{"compound": "Si in place of Al at the 180° domain wall on (21-30) in wurtzite AlN", "system": "an IDB* with a kink every 2½ cells, whose step moves those kinks, charge +1, one defect per 123 Å² of wall", "method": "HSE06 on r2SCAN+rVV10 geometries", "remark": "not checked against measurements; uncorrected for its images' field, which can attract the wall", "barrier for the wall to step through the defect (easier direction) [eV]": 1.685, "barrier for the wall to step through the defect (harder direction) [eV]": 1.686, "highest overall climb for the wall to pass the defect (easier direction) [eV]": 1.686, "highest overall climb for the wall to pass the defect (harder direction) [eV]": 1.750}
{"compound": "amorphous SiO2 slab terminated with OH at an areal density of 4.1 nm⁻²", "system": "etch step (*O)2SiF2 + MeOH(g) → (*O)SiF2(OCH3) + *OH (MeOH breaking the Si-O back bond; once the site has reacted with 1 HF), Si site with initial bond lengths Si-F 1.57, 1.58 Å and Si-O 1.59, 1.61 Å, breaking the 1.61 Å bond, 1.45 nm² cell", "method": "r2SCAN+rVV10", "remark": "one patch of a glass that a learned potential made; one site of one small amorphous model; the surface is metastable, as it has a lower form; charges from the smooth valence density", "total Bader charge of the atoms that came from the gas (at the transition state) [e]": -0.04, "total Bader charge of the atoms that came from the gas (with the products adsorbed) [e]": -0.08}
{"compound": "wurtzite Al0.67Sc0.33N co-doped with Zn (4.17% of cation sites) and Hf (4.17% of cation sites)", "system": "zero pressure, one Al28Sc16Hf2Zn2N48 SQS, single-domain state", "method": "r2SCAN+rVV10", "remark": "not checked against measurements", "elastic constant C11 [GPa]": 298, "elastic constant C12 [GPa]": 151, "elastic constant C13 [GPa]": 136, "elastic constant C33 [GPa]": 191, "elastic constant C44 [GPa]": 97}
{"compound": "F on O's site in amorphous In-Ga-Zn oxide (In:Ga:Zn = 2:1:3)", "system": "at an O site originally bonded to Ga at 1.84 Å, Zn at 2.00 Å, Ga at 2.15 Å, In at 2.18 Å", "method": "DD-PBE0", "remark": "a learned potential made the glass; not checked against measurements; one site in one model", "reaction energy of filling the O vacancy (negative if favourable) (from ½F2, charge 0 when empty and +1 when filled, Fermi level at the conduction band minimum) [eV]": -4.05, "reaction energy of filling the O vacancy (negative if favourable) (from ½F2, charge +2 when empty and +1 when filled, Fermi level at the conduction band minimum) [eV]": -4.51}